First-principles data

Ti4AlN4 [I4/m] by GFN1-xTB (tight binding) => elastic modulus C44 76.24 GPa, ν (Hill average) 0.305, longitudinal sound velocity vl (polycrystalline) 7.698 km s⁻¹, vt (polycrystal) 4.078 km s⁻¹, elastic-constant Debye temperature TD 644.5 K
Ti₂Mo₂N₃ [I4/mmm, #139] by PET-OMat-S (machine-learned potential) => elastic modulus C44 117.9 GPa, ν (Hill average) 0.256, longitudinal sound velocity vl (polycrystalline) 8.135 km s⁻¹, vt (polycrystal) 4.661 km s⁻¹, elastic-constant Debye temperature TD 698.6 K
PtCu₆Ga [P6̄m2, #187] by PET-OMat-S (machine-learned potential) => elastic modulus C44 35.82 GPa, ν (Hill average) 0.370, longitudinal sound velocity vl (polycrystalline) 4.357 km s⁻¹, vt (polycrystal) 1.977 km s⁻¹, elastic-constant Debye temperature TD 283.8 K
Cd₄ZnSTe₄ [R3m, #160] by Stillinger-Weber (force field) => elastic modulus C44 19.79 GPa, ν (Hill average) 0.297, longitudinal sound velocity vl (polycrystalline) 3.701 km s⁻¹, vt (polycrystal) 1.987 km s⁻¹, elastic-constant Debye temperature TD 210.6 K
RbPbAs [P63mc] by PET-MAD-S 1.6+D3(BJ) (machine-learned potential) => elastic modulus C44 18.16 GPa, ν (Hill average) 0.260, longitudinal sound velocity vl (polycrystalline) 2.709 km s⁻¹, vt (polycrystal) 1.543 km s⁻¹, elastic-constant Debye temperature TD 156.9 K
Ca₂CuRh₃ [R3̄m, #166] by PET-OMat-S (machine-learned potential) => elastic modulus C44 41.00 GPa, ν (Hill average) 0.310, longitudinal sound velocity vl (polycrystalline) 4.896 km s⁻¹, vt (polycrystal) 2.571 km s⁻¹, elastic-constant Debye temperature TD 328.6 K
Rb₅RhSeO₂ [P4/mmm, #123] by PBEsol => elastic modulus C44 7.56 GPa, largest atomic spin magnetic moment 1.299 μB, ν (Hill average) 0.297, longitudinal sound velocity vl (polycrystalline) 3.134 km s⁻¹, vt (polycrystal) 1.682 km s⁻¹, elastic-constant Debye temperature TD 177.0 K
Pd₂Co₃Pt₂Ni [I4̄m2, #119] by PET-OMat-S (machine-learned potential) => elastic modulus C44 112.9 GPa, ν (Hill average) 0.270, longitudinal sound velocity vl (polycrystalline) 4.620 km s⁻¹, vt (polycrystal) 2.593 km s⁻¹, elastic-constant Debye temperature TD 362.5 K
ScOF [R3̄m, #166] by MACE-MPA-0 (machine-learned potential) => elastic modulus C44 119.7 GPa, ν (Hill average) 0.286, longitudinal sound velocity vl (polycrystalline) 7.753 km s⁻¹, vt (polycrystal) 4.247 km s⁻¹, elastic-constant Debye temperature TD 632.0 K
BaMgAl3 [I-4m2] by SevenNet-0 (machine-learned potential) => elastic modulus C44 15.44 GPa, ν (Hill average) 0.351, longitudinal sound velocity vl (polycrystalline) 4.034 km s⁻¹, vt (polycrystal) 1.931 km s⁻¹, elastic-constant Debye temperature TD 219.5 K
L21 TiFe₂Sn by SG4 => elastic modulus C44 120.8 GPa, ν (Hill average) 0.257, longitudinal sound velocity vl (polycrystalline) 6.476 km s⁻¹, vt (polycrystal) 3.703 km s⁻¹, elastic-constant Debye temperature TD 517.4 K
GaAlAsSb [P3m1, #156], on the lattice of GaAlPSb by PBEsol => elastic modulus C44 25.48 GPa, ν (Hill average) 0.312, longitudinal sound velocity vl (polycrystalline) 4.853 km s⁻¹, vt (polycrystal) 2.538 km s⁻¹, elastic-constant Debye temperature TD 290.9 K
MgAl₂SnO₆ [R3, #146] by rigid-ion Morse (force field) => elastic modulus C44 79.56 GPa, ν (Hill average) 0.293, longitudinal sound velocity vl (polycrystalline) 8.069 km s⁻¹, vt (polycrystal) 4.367 km s⁻¹, elastic-constant Debye temperature TD 678.9 K
LaCoGa₅ [P4/mmm, #123] by MACE-MPA-0 (machine-learned potential) => elastic modulus C44 48.87 GPa, ν (Hill average) 0.217, longitudinal sound velocity vl (polycrystalline) 4.558 km s⁻¹, vt (polycrystal) 2.740 km s⁻¹, elastic-constant Debye temperature TD 338.6 K
V₈Ir [I4/mmm, #139] by PET-OMat-S (machine-learned potential) => elastic modulus C44 50.23 GPa, ν (Hill average) 0.362, longitudinal sound velocity vl (polycrystalline) 5.798 km s⁻¹, vt (polycrystal) 2.695 km s⁻¹, elastic-constant Debye temperature TD 379.8 K
Ni₃ZnAl₂ [P4/mmm, #123] by PET-OMat-S (machine-learned potential) => elastic modulus C44 111.5 GPa, ν (Hill average) 0.344